First-principles data

[PBE] (100)-oriented intermetallic PdNi surface (space group Pmmn, orthorhombic), 5.4-Å-thick slab: surface energy σ = 1.79 J/m^2
[PBE] (001)-oriented intermetallic TaW2 surface (space group Fmmm, orthorhombic), 6.8-Å-thick slab: surface energy σ = 3.37 J/m^2
[PBEsol] (100)-oriented FeB-type HfSi surface, 17.2-Å-thick slab (remark: doubtful: it includes the strain energy of another functional's geometry): surface energy σ = 2.76 J/m^2
[PBE] LiBeAs (space group P4/nmm), (100) surface, 14.9 Å film (remark: doubtful: it includes the strain energy of another functional's geometry): surface energy σ = 0.57 J/m^2
[MACE-MPA-0 (machine-learned potential)] lanthanum iridium silver antimonide (La2IrAgSb2) (space group R3m, rhombohedral), (11-20) face, 4.7-Å-thick slab: surface energy σ = 0.66 J/m^2
[r2SCAN] rubidium thallium tin fluoride (RbTlSnF6) (space group P3m1, trigonal), (11-20) face, 12.4-Å-thick slab: surface energy σ = 0.27 J/m^2
[PBE] (11-20)-oriented CaHfNP surface (space group R3m, rhombohedral), 7.0-Å-thick slab: surface energy σ = 0.93 J/m^2
[PBE] (010)-oriented ordered MoAs0.5P0.5 surface (space group Pmc21, orthorhombic), 12.8-Å-thick slab: surface energy σ = 2.15 J/m^2